Simulation summary

Calculations on the (100) surface of Sr3Au2In7 in C2/m (5.0 Å film) with DFT-r2SCAN yield a surface energy of 0.62 J/m2.